Simulation summary

Y4As2TeSe in P2/m
functional: r2SCAN+rVV10
wavelength of the reflectance dip: 700 nm
dip reflectance: 10 %

LaAgSi2 in Cmcm
functional: r2SCAN
wavelength of the reflectance dip: 530 nm
dip reflectance: 47 %

LaTe2 in P4/nmm
functional: r2SCAN+rVV10
wavelength of the reflectance dip: 660 nm
dip reflectance: 24 %

SnTi4C2 in R-3m
functional: r2SCAN
wavelength of the reflectance dip: 560 nm
dip reflectance: 40 %

La5Si2B8 in P4/mbm
functional: r2SCAN
wavelength of the reflectance dip: 410 nm
dip reflectance: 34 %

ZnSc3 in Immm
functional: r2SCAN
wavelength of the reflectance dip: 410 nm
dip reflectance: 46 %

Zn4Ag2Cu3 in C2/m
functional: r2SCAN
wavelength of the reflectance dip: 410 nm
dip reflectance: 54 %

V3Fe in P4/mmm
functional: r2SCAN
wavelength of the reflectance dip: 430 nm
dip reflectance: 52 %

ZnPtMnCr in F-43m
functional: r2SCAN
wavelength of the reflectance dip: 410 nm
dip reflectance: 39 %

Ba2Zn7In in P-4m2
functional: r2SCAN
wavelength of the reflectance dip: 720 nm
dip reflectance: 62 %

NbTeSe in R3m
functional: r2SCAN+rVV10
wavelength of the reflectance dip: 700 nm
dip reflectance: 33 %

Mg2Ni3Zn in P63/mmc
functional: r2SCAN
wavelength of the reflectance dip: 440 nm
dip reflectance: 43 %

Ru2Ca2B2C in C2/m
functional: r2SCAN
wavelength of the reflectance dip: 620 nm
dip reflectance: 36 %

Cu2AgK2Cl6 in C2/m
functional: r2SCAN+U+rVV10
wavelength of the reflectance dip: 470 nm
dip reflectance: 5 %

Al3Ca2Ge in R-3m
functional: r2SCAN
wavelength of the reflectance dip: 460 nm
dip reflectance: 54 %

Sn5AgMg6 in Cmmm
functional: r2SCAN
wavelength of the reflectance dip: 500 nm
dip reflectance: 70 %

MgRuGa5 in P4/mmm
functional: r2SCAN
wavelength of the reflectance dip: 430 nm
dip reflectance: 48 %

Sc4AsSe3 in Cmmm
functional: r2SCAN
wavelength of the reflectance dip: 570 nm
dip reflectance: 13 %

Y2La2CSb2 in I4/mmm
functional: r2SCAN+rVV10
wavelength of the reflectance dip: 700 nm
dip reflectance: 29 %

VRu2Ir in P1
functional: r2SCAN
wavelength of the reflectance dip: 670 nm
dip reflectance: 65 %

half-Heusler AuLiSb
functional: r2SCAN
wavelength of the reflectance dip: 500 nm
dip reflectance: 7 %

CuPd3Mg4 in R-3m
functional: r2SCAN
wavelength of the reflectance dip: 490 nm
dip reflectance: 52 %

In5Ni6Mg in Immm
functional: r2SCAN
wavelength of the reflectance dip: 430 nm
dip reflectance: 32 %

Cu6Sr2As3 in P-62m
functional: r2SCAN
wavelength of the reflectance dip: 520 nm
dip reflectance: 36 %

ZnAgCu2Mg2Sc2 in P-4m2
functional: r2SCAN
wavelength of the reflectance dip: 450 nm
dip reflectance: 38 %

Ca2Ni4GaAs3 in P-4m2
functional: r2SCAN
wavelength of the reflectance dip: 400 nm
dip reflectance: 28 %

InCa4O5 in I4/m
functional: r2SCAN
wavelength of the reflectance dip: 590 nm
dip reflectance: 9 %

Al3RuY10 in P63/mmc
functional: r2SCAN
wavelength of the reflectance dip: 630 nm
dip reflectance: 52 %

Mg2CeP2 in P-3m1
functional: r2SCAN
wavelength of the reflectance dip: 610 nm
dip reflectance: 18 %

La3Ba2Si7 in P-62m
functional: r2SCAN
wavelength of the reflectance dip: 440 nm
dip reflectance: 41 %

AuPtRhHf in I-4m2
functional: r2SCAN
wavelength of the reflectance dip: 560 nm
dip reflectance: 46 %

Zn5Au4Pt in P4/mmm
functional: r2SCAN
wavelength of the reflectance dip: 430 nm
dip reflectance: 56 %